Computed values

Calculations on rhombohedral CdPb3Se2Te2 (R3m, No. 160) with hybrid DFT (HSE06) yield a volume per atom of 30.1 Å³/atom.

With DFT-PBEsol, we obtain for Tl2TeCl4Br2 (I4/mmm) a conduction-band effective mass of 0.44 m0.

With DFT (r2SCAN), we obtain for Ni3In2Se2 shandite ((0001)-plane biaxial strain: +2%) a volume per atom of 17.6 Å³/atom.

With PET-MAD-S 1.6 (machine-learned potential), we obtain for monoclinic WCu2Al8 (C2/m, No. 12) a formation enthalpy of -0.11 eV per atom.